{"compound": "low-density a-InGaZnO₄ (ρ = 4.75 g/cm³)", "system": "O atom (neighbours Zn at 1.96 Å (which has 4 O), Zn at 2.02 Å (4 O), In at 2.12 Å (3 O), Zn at 2.13 Å (4 O); 3.42 Å from the defect) at an O vacancy (charge +1; the missing O was bonded to 1 In, 1 Ga and 1 Zn; nearest metals In at 1.8 Å, Zn at 2.0 Å, Ga at 2.8 Å, In at 3.6 Å and Zn at 4.0 Å)", "method": "r²SCAN", "remark": "not checked against measurements; a learned potential made the glass; this form is never the stable one in HSE06", "isotropic hyperfine interaction constant of the ¹⁷O nucleus [MHz]": -54.3, "principal ¹⁷O hyperfine coupling constant of smallest magnitude [MHz]": -35.2, "¹⁷O hyperfine tensor eigenvalue of second-largest magnitude [MHz]": -35.4, "¹⁷O hyperfine principal value (largest in magnitude) [MHz]": -92.2}